DFT results

Q: What does DFT-HSE06 give for the (100) surface of Y2Zn2Al (space group P4/mbm) (10.4 Å film)?
A: The calculated VBM–CBM gap is 0.00 eV.

Q: What does DFT-r2SCAN give for the (101) face of tetragonal Y4ScAg5 (space group P4/mmm) (10.3 Å thick film)?
A: The DOS near EF (about ±0.2 eV) is 0.736 states/eV per atom.

Task: estimate the PBE0 result for neutral antisite gallium on the antimony sublattice (site 1 of 4) in orthorhombic Ga2AlSb3 (space group Pmm2) (cell size N_atoms = 24).
Answer: calculated largest energy gap near the Fermi level 0.245 eV and calculated HOMO-LUMO energy gap ΔEHL 0.000 eV

Q: What does HISS give for the (110) surface of Mn2FeSn (space group F-43m) (6.3 Å film)?
A: The electron work function is 4.17 eV.